Computed values

## polar o-HfO2 with 6.25% of the cations replaced by Ti, fully relaxed Hf30Ti2O64 supercell, one special quasi-random structure
r²SCAN+rVV10 results
remark: not checked against measurements
Hill bulk modulus, BH: 214 GPa
shear modulus G (VRH): 118 GPa

## cation–anion codoped Pca2₁ ZrO2 (Sc on 12.5% of cation sites, F on 6.25% of anion sites), fully relaxed Zr28Sc4O60F4 supercell, one special quasi-random structure
r²SCAN+rVV10 results
remark: not checked against measurements
Hill bulk modulus, BH: 204 GPa
shear modulus G (VRH): 104 GPa

## polar o-ZrO2 with 18.8% of the cations replaced by Gd and 4.69% of the O sites left vacant as compensation, fully relaxed Zr26Gd6O61 supercell, one special quasi-random structure
DFT-LDA results
remark: not checked against measurements; the polar phase is strongly distorted; a more distorted form of the stress-free polar phase is lower
Hill bulk modulus, BH: 198 GPa
shear modulus G (VRH): 79 GPa

## polar o-Hf0.5Zr0.5O2 with 6.25% of the cations replaced by Sr and 3.12% of the O sites left vacant as compensation, fully relaxed Hf15Zr15Sr2O62 supercell, one special quasi-random structure
DFT (r2SCAN) results
remark: not checked against measurements
Hill bulk modulus, BH: 193 GPa
shear modulus G (VRH): 95 GPa